First-principles data

GGA-PBEsol predicts that Co4CuV5 (P4/mmm) (remark: without LO-TO splitting) has a maximum zone-center phonon frequency (no LO-TO splitting) of 302 cm⁻¹.
r2SCAN meta-GGA gives AuBi2CuSr4 (P4/mmm) a bulk modulus of 37 GPa.
GGA-PBEsol gives LiNbSe3 (R-3) (remark: doubtful) a mean high-frequency relative permittivity of 21.16 and a static refractive index n(0) averaged over directions of 4.600.
RPA@r2SCAN gives InIrMgZr (F-43m) an enthalpy of formation of -0.54 eV/atom.
TM gives bcc niobium an electronic density of states near the Fermi level (within about 0.2 eV) of 1.528 states/eV per atom and a mean magnitude of the group velocity on the Fermi surface of 5.560 10⁵ m/s.
HISS predicts that Zr6CrSb2 (P-62m) (-1.5% uniaxial strain along [1-100]) has a cell volume per atom of 21.2 Å3/atom.
r2SCAN+rVV10 predicts that Pt2Se5Te3Zr2 (Pm) (+0.8% uniaxial strain along [100]) has a cell volume per atom of 25.3 Å3/atom.
GGA-PBEsol gives HfO8Ta2Ti (P2/m) a magnetization M of 0.11 μ_B/atom.